Ga₂GeTe (I4̄2d, no. 122); r2SCAN; largest principal value of the r2SCAN BTE lattice thermal conductivity tensor at room temperature 10.12 W/m·K; κ_L(isotopically pure)/κ_L(natural) − 1 (r2SCAN, 300 K) 2.9 %
CuInTeS (I2₁2₁2₁, no. 24); r2SCAN+rVV10; largest principal value of the r2SCAN BTE lattice thermal conductivity tensor at room temperature 6.07 W/m·K
calcite-type GaBO3 (R-3c); r2SCAN; largest principal value of the r2SCAN BTE lattice thermal conductivity tensor at room temperature 17.48 W/m·K
Ca2AsI (R-3m); r2SCAN; largest principal value of the r2SCAN BTE lattice thermal conductivity tensor at room temperature 2.57 W/m·K
Li₄TiS₄ (I4̄2m, no. 121); r2SCAN; largest principal value of the r2SCAN BTE lattice thermal conductivity tensor at room temperature 4.12 W/m·K
Ca3GaN3 (P63/m); r2SCAN; largest principal value of the r2SCAN BTE lattice thermal conductivity tensor at room temperature 8.84 W/m·K; κ_L(isotopically pure)/κ_L(natural) − 1 (r2SCAN, 300 K) 1.2 %
ScGaTe3 (Cmc21); r2SCAN+rVV10; largest principal value of the r2SCAN BTE lattice thermal conductivity tensor at room temperature 5.70 W/m·K
CuGa₃As₂Se₂ (P4̄m2, no. 115); r2SCAN; largest principal value of the r2SCAN BTE lattice thermal conductivity tensor at room temperature 12.37 W/m·K
CsAsTeO₆ (P312, no. 149); r2SCAN; largest principal value of the r2SCAN BTE lattice thermal conductivity tensor at room temperature 8.69 W/m·K
Mo₂TeSe₃ (P3m1, no. 156); r2SCAN+rVV10; largest principal value of the r2SCAN BTE lattice thermal conductivity tensor at room temperature 38.58 W/m·K
CaSO3 (Pnma); r2SCAN; largest principal value of the r2SCAN BTE lattice thermal conductivity tensor at room temperature 3.26 W/m·K
YScO2(O2) (Cm); r2SCAN; largest principal value of the r2SCAN BTE lattice thermal conductivity tensor at room temperature 13.73 W/m·K; κ_L(isotopically pure)/κ_L(natural) − 1 (r2SCAN, 300 K) 0.04 %